AlB4N5 [R3m] ((0001)-plane biaxial strain: -0.5%) was studied in PBEsol, where its strain energy per atom equals 0.960 meV atom⁻¹ and its half-trace of the in-plane stress tensor (compression negative) equals -4.173 GPa.
Zr4Si3GeTe2Se2 [Fmm2] was studied in PBEsol, where its VRH shear modulus G equals 66.56 GPa, its polycrystalline Young's modulus (Hill) equals 161.1 GPa, its largest normal-mode wavenumber at the simulation cell's Brillouin-zone center equals 339.0 cm⁻¹, its formation energy referenced to the P4mm phases of Zr2Si2TeSe and Zr2Ge2TeSe equals 2.757 meV atom⁻¹, its Poisson's ratio νH in the Hill approximation equals 0.210 and its polycrystalline longitudinal sound velocity equals 5.245 km s⁻¹.
Li2NaAuO [P4/mmm] was studied in r²SCAN, where its E_form equals -1.16 eV atom⁻¹.
Within r2SCAN+D3(BJ)-ATM, SrCaSnO4 [Pmc21] is found to have an average ε∞ of 3.675 and a long-wavelength refractive index n∞ averaged over polarisation directions of 1.917.